## Ba3CaTe4 (Cmmm)
r²SCAN0 results
calculated bandgap: 3.2 eV

## CGa2NSc4 (P-3m1)
DFT (PBEsol) results
N(E) within ~0.2 eV of EF: 0.488 states/eV per atom
VRH shear modulus G: 70.31 GPa
Young's modulus E in the Hill approximation: 172.3 GPa
C11: 207.8 GPa
C12: 64.31 GPa
C13: 47.11 GPa

## Mg2SnPbS2Se2 (Cm), +2% uniaxial strain along [001]
PET-OMAD-S (machine-learned potential) results
V/N: 23 Å^3/atom

## BaO6SrTeZn (Cm)
RS-DDH results
calculated lowest direct band-gap energy E_dir: 3.595 eV

## Al3MoSc2 (R-3m)
rMS-RPBEl results
N(E) within ~0.2 eV of EF: 0.741 states/eV per atom

## BCK (P63/mmc)
DFT (r2SCAN) results
E_f: 0.1 eV atom⁻¹

## O2Sr (Cmcm), uniaxial [001] strain of +2.25%, laterally clamped
TM results
remark: doubtful: it relaxed to a cell whose proportions differ from the given one's by over 8%
energy relative to the unstrained structure: 4.052 meV atom⁻¹
σ (uniaxial, tension positive): 3.643 GPa

## IrTi (Cmmm)
vdW-DF-C09 results
remark: without LO-TO splitting
ω_max(Γ): 307 cm-1

## Mg2N2Zn (C2/m)
DFT (r2SCAN) results
V/N: 13 Å^3/atom

## Mg2S5Te2Zn5 (R3m)
DFT (PBEsol) results
E_f: -0.8 eV atom⁻¹

## Cd3MgTe4 (Amm2)
DFT (r2SCAN) results
one-third of the trace of the high-frequency dielectric tensor: 6.739
orientationally averaged refractive index in the long-wavelength limit: 2.596

## CdCl6Cs2Sr (Fm-3m), under biaxial strain of +0.8% in the (110) plane
DFT (PBEsol) results
V/N: 32 Å^3/atom

## AgPt (P63/mmc)
SG4 results
N(E) within ~0.2 eV of EF: 0.410 states/eV per atom
average band velocity magnitude at EF: 8.220 10⁵ m/s
direction-averaged ωp: 6.893 eV
free-carrier plasma energy in the ab plane: 7.573 eV
ħω_p,c: 5.275 eV
ρ × λ (directional average): 8.757 10⁻¹⁶ Ω m²

## scheelite-type BaWO4 (I41/a), at 4.5 GPa
HSE03+SOC results
calculated lowest direct band-gap energy E_dir: 6.085 eV

## BaCdRh2 (R-3m)
PBEsol+DMFT results
largest paramagnetic-state d-shell local moment at long times: 0.114 μB
maximum equal-time d-shell moment: 1.091 μB
m*/m_band: 1.262

## Hf4N (Pm-3m)
MACE-MPA-0 (machine-learned potential) results
V/N: 18 Å^3/atom